First-principles data

monoclinic YInGe$_{2}$O$_{7}$ in #5 by PBEsol (remark: without LO-TO splitting) → top optical phonon 882 cm-1
rock-salt HfN in #225, under +1.8% shear between [110] and [001] by optB88-vdW (remark: without LO-TO splitting) → top optical phonon 487 cm-1